According to PBEsol, a neutral Ba monovacancy (V_{Ba}) in barium pentatitanate (No. 14) (supercell of 68 atoms) has a largest single-site spin moment (m_max) of 0.347 Bohr magnetons.

According to r2SCAN, Zn-site Mo (Mo_{Zn}) in zinc silicate-II (substituted fraction x = 1/16) (remark: doubtful: two programs disagree under PBEsol) has a largest single-site spin moment (m_max) of 2.368 Bohr magnetons.